First-principles data

freestanding (010)-oriented HfO2 thin film 6 cation layers thick, cut from the ferroelectric orthorhombic Pca2_1 phase, polar axis c, 2×1 cell, bare, doped with 1 La for Hf and 1 interstitial H per 53 Å² cell, dopants in the outermost cation layer at the face with the higher vacuum level before doping by PBEsol on r²SCAN+rVV10 geometries (remark: the same calculation in r2SCAN+rVV10 missed its lab check) => segregation energy from the film's middle (negative if favorable) -1.754 eV per La
freestanding (001)-oriented Hf0.5Zr0.5O2 thin film 6 cation layers thick, cut from the ferroelectric orthorhombic Pca2_1 phase, c as polar axis, alternating Hf and Zr planes, 1×2 cell, positive face terminated by 2 OH⁻ and negative face by 2 H⁺, 2 La for Hf with 1 O vacancy per cell of 53 Å², dopants in the outermost cation layer on the negative side by r²SCAN on r²SCAN+rVV10 geometries (remark: the same calculation in r2SCAN+rVV10 missed its lab check; includes a rearrangement of a face with the dopants in the middle) => segregation energy from the film's middle (negative if favorable) -0.889 eV per La